Within r2SCAN meta-GGA, GaAlBAs₃ (No. 156) is found to have a harmonic mean of the directional hole effective masses of 0.171 m0.

Within GGA-PBEsol, Cs3RbAu2AsP (Pm) is found to have a harmonic mean of the directional hole effective masses of 0.950 m0, an isotropic shear modulus μ (Hill approximation) of 6.68 GPa, an aggregate Young's modulus Y (VRH) of 17.90 GPa, an isotropic Poisson ratio (VRH) of 0.340 and a longitudinal sound velocity vl (polycrystalline) of 2.126 km/s.

CuAsO₄ (No. 82) was studied in GGA-PBEsol, where its harmonic mean of the directional hole effective masses equals 2.466 m0, its isotropic shear modulus μ (Hill approximation) equals 27.42 GPa, its aggregate Young's modulus Y (VRH) equals 67.77 GPa, its elastic stiffness coefficient c11 equals 141.9 GPa and its elastic stiffness coefficient c12 equals -29.99 GPa.

LiTl₂GaF₆ (No. 164) was studied in TASK (remark: doubtful), where its harmonic mean of the directional hole effective masses equals 1.838 m0.